{"formula": "BiGd6O12", "sg": "No. 148", "case": "at T = 300 K", "xc": "DFT-r2SCAN", "heat-carrier mean free path (median) [nm]": 45, "median velocity of the phonons responsible for heat conduction [km s⁻¹]": 2.7, "median relaxation time of heat-carrying phonons [ps]": 15}
{"formula": "Ho3CeS6", "sg": "No. 11", "case": "at T = 600 K", "xc": "DFT-r2SCAN", "heat-carrier mean free path (median) [nm]": 19, "median velocity of the phonons responsible for heat conduction [km s⁻¹]": 2.2, "median relaxation time of heat-carrying phonons [ps]": 8.5}
{"formula": "melilite-type ZnSr2Ge2OS6", "case": "at T = 600 K", "xc": "DFT-r2SCAN", "heat-carrier mean free path (median) [nm]": 21, "median velocity of the phonons responsible for heat conduction [km s⁻¹]": 2.4, "median relaxation time of heat-carrying phonons [ps]": 7.8}
{"formula": "GaBa2SbO6", "sg": "No. 225", "case": "at T = 300 K", "xc": "DFT-r2SCAN", "heat-carrier mean free path (median) [nm]": 23, "median velocity of the phonons responsible for heat conduction [km s⁻¹]": 3.3, "median relaxation time of heat-carrying phonons [ps]": 7.6}
{"formula": "ErNaCl4", "sg": "No. 13", "case": "at T = 300 K", "xc": "r2SCAN+rVV10", "heat-carrier mean free path (median) [nm]": 18, "median velocity of the phonons responsible for heat conduction [km s⁻¹]": 1.6, "median relaxation time of heat-carrying phonons [ps]": 10}
{"formula": "Lu2Si2O7", "sg": "P21/c", "case": "at 300 K", "xc": "DFT-r2SCAN", "heat-carrier mean free path (median) [nm]": 66, "median velocity of the phonons responsible for heat conduction [km s⁻¹]": 2.9, "median relaxation time of heat-carrying phonons [ps]": 21}
{"formula": "benitoite-type SnBaSi3O9", "case": "at T = 600 K", "xc": "DFT-r2SCAN", "heat-carrier mean free path (median) [nm]": 11, "median velocity of the phonons responsible for heat conduction [km s⁻¹]": 3.0, "median relaxation time of heat-carrying phonons [ps]": 4.3}
{"formula": "CrPS4", "sg": "P-1", "case": "at 300 K", "xc": "r2SCAN+rVV10", "heat-carrier mean free path (median) [nm]": 37, "median velocity of the phonons responsible for heat conduction [km s⁻¹]": 2.9, "median relaxation time of heat-carrying phonons [ps]": 12}
{"formula": "Co2FeSi", "sg": "Fm-3m", "case": "at 600 K", "xc": "DFT-r2SCAN", "heat-carrier mean free path (median) [nm]": 12, "median velocity of the phonons responsible for heat conduction [km s⁻¹]": 3.3, "median relaxation time of heat-carrying phonons [ps]": 4.2}
{"formula": "Cu2BaSi2O7", "sg": "No. 62", "case": "at T = 300 K", "xc": "DFT-r2SCAN", "heat-carrier mean free path (median) [nm]": 24, "median velocity of the phonons responsible for heat conduction [km s⁻¹]": 2.6, "median relaxation time of heat-carrying phonons [ps]": 9.6}
{"formula": "MnCs2F5", "sg": "No. 123", "case": "at T = 300 K", "xc": "r2SCAN+U", "heat-carrier mean free path (median) [nm]": 4.0, "median velocity of the phonons responsible for heat conduction [km s⁻¹]": 1.7, "median relaxation time of heat-carrying phonons [ps]": 3.1}
{"formula": "Ga2TeSeS", "sg": "No. 9", "case": "at T = 300 K", "xc": "r2SCAN+rVV10", "heat-carrier mean free path (median) [nm]": 68, "median velocity of the phonons responsible for heat conduction [km s⁻¹]": 1.8, "median relaxation time of heat-carrying phonons [ps]": 33}